Calculated properties

Q: What does r²SCAN with hybrid band edges give for amorphous Sc₀.₈Mg₀.₂O₁.₄ on a 4H-SiC substrate (remark: a learned potential made the glass; this method failed a lab check: barrier for electrons)?
A: The electron barrier is 0.738 eV.

Task: estimate the HSE06 result for TlErIn2Br6 (space group R3) (remark: 4f levels left out).
Answer: calculated band gap with spin-orbit coupling 3.39 eV and calculated least direct gap with spin-orbit coupling 3.45 eV